{"compound": "MnRh3Pt", "space_group": "P2_1/m", "method": "r2SCAN", "3d-projected electron count per Mn site in the occupied bands": 5.5, "mean energy of the filled manganese 3d states measured from the Fermi level [eV]": -3.01, "4d-projected electron count per Rh site in the occupied bands": 8.2, "mean energy of the filled rhodium 4d states measured from the Fermi level [eV]": -2.90, "5d-projected electron count per Pt site in the occupied bands": 8.9, "mean energy of the filled platinum 5d states measured from the Fermi level [eV]": -3.75}
{"compound": "C16H8F4I2N2O2", "space_group": "P-1", "method": "r2SCAN+rVV10 shifted to the HSE06 gap", "refractive index in the long-wavelength limit": 1.96, "high-frequency dielectric constant": 3.85, "refractive index n (λ = 589 nm)": 2.17, "birefringence Δn at long wavelengths": 0.846, "birefringence Δn at 589 nm": 1.255, "direct absorption onset at α = 1 μm⁻¹ [eV]": 2.53}
{"compound": "CuNb13O33", "space_group": "C2/m", "method": "r2SCAN", "Vzz at the Cu nucleus [×10²¹ V/m²]": -9.44, "quadrupole asymmetry parameter for copper": 0.08, "magnitude of the Cu quadrupole coupling constant [MHz]": 50.2, "max. NQR freq. (Cu) [MHz]": 25.1}
{"compound": "Sr4Mn3Ge3O15", "space_group": "P6_3/m", "method": "r2SCAN", "average spin moment per Mn atom including induced moments [μ_B]": 3.65}
{"compound": "ordered SrIn2.5Al1.5", "space_group": "P-4m2", "method": "r2SCAN", "CIE 1976 lightness": 82, "a*": 2, "yellowness (b*)": -7, "colour coordinate C* (CIELAB)": 7}
{"compound": "Ir3Cu2", "space_group": "R-3m", "method": "r2SCAN", "plasma frequency [eV]": 6.11, "root-mean-square Fermi velocity [×10⁵ m/s]": 4.98, "resistivity–mean free path product (ρλ) [×10⁻¹⁶ Ω m²]": 7.32, "ωp,min [eV]": 4.73, "max. plasma freq. [eV]": 6.69, "electrical resistivity times electron mean free path (ρ·λ) for transport along the best axis [×10⁻¹⁶ Ω m²]": 6.26}
{"compound": "ZrNiAs", "space_group": "P6_3/mmc", "method": "r2SCAN", "magnitude of the Ni quadrupole coupling constant [MHz]": 5.20, "max. NQR freq. (Ni) [MHz]": 2.60, "Vzz at the As nucleus [×10²¹ V/m²]": 2.54, "quadrupole asymmetry parameter for arsenic": 0.00, "magnitude of the As quadrupole coupling constant [MHz]": 19.1, "max. NQR freq. (As) [MHz]": 9.55}
{"compound": "CrNiIr2", "space_group": "I4/mmm", "method": "r2SCAN", "CIE 1976 lightness": 84, "a*": 1, "yellowness (b*)": -3, "colour coordinate C* (CIELAB)": 3}
{"compound": "BaSrPtO4", "space_group": "I4mm", "method": "r2SCAN", "K0 [GPa]": 129}
{"compound": "Rb2NaIrBr6", "space_group": "P-3m1", "method": "r2SCAN+rVV10", "electron band mass [m_0]": 1.00}
{"compound": "Ni9Ga2S2", "space_group": "I-4m2", "method": "r2SCAN", "3p-projected electron count per S site in the occupied bands": 4.6, "mean energy of the filled sulfur 3p states measured from the Fermi level [eV]": -6.01}
{"compound": "NaLiHfCl6", "space_group": "P-31c", "method": "r2SCAN+rVV10 shifted to the HSE06 gap", "n(E ⊥ c) at 589 nm": 1.82, "refractive index nc at 589 nm": 1.81}
{"compound": "BiMnO4", "space_group": "I4_1md", "method": "r2SCAN+U", "Vzz at the Mn nucleus [×10²¹ V/m²]": -3.11, "quadrupole asymmetry parameter for manganese": 0.92, "magnitude of the Mn quadrupole coupling constant [MHz]": 24.8, "max. NQR freq. (Mn) [MHz]": 6.66, "Vzz at the Bi nucleus [×10²¹ V/m²]": -19.6, "quadrupole asymmetry parameter for bismuth": 0.04}
{"compound": "YMnCoSi2", "space_group": "I-4m2", "method": "r2SCAN", "K0 [GPa]": 128}
{"compound": "Y4ScIn2", "space_group": "R-3m", "method": "r2SCAN", "intensity reflection coefficient at 450 nm [%]": 40, "intensity reflection coefficient at 550 nm [%]": 48, "intensity reflection coefficient at 633 nm [%]": 50, "intensity reflection coefficient at 650 nm [%]": 50}
{"compound": "La2Pt3AuSi4", "space_group": "P-4m2", "method": "r2SCAN", "CIE 1976 lightness": 73, "a*": -1, "yellowness (b*)": 3, "colour coordinate C* (CIELAB)": 3}